Calculated properties

diamond cubic Si (Fd-3m), Cr–Ge complex (Cr(i)–Ge(Si)), charge +1, spin 5/2, about C2v symmetry, nucleus: Cr with 9 Si at 2.47 to 2.76 Å and 1 Ge at 2.78 Å, part of the defect and with the most spin | DD-PBE0 on HSE06 geometries | N↑ − N↓ in the atom's Voronoi cell: 3.706 electrons
β-Si3N4, interstitial Fe atom, charge -2, spin 1, about Cs symmetry, nucleus: Si with 4 N at 1.71 to 1.74 Å, 3.69 Å from the atom with the most spin, mean of 2 alike | PBEsol on HSE06 geometries | N↑ − N↓ in the atom's Voronoi cell: 0.002 electrons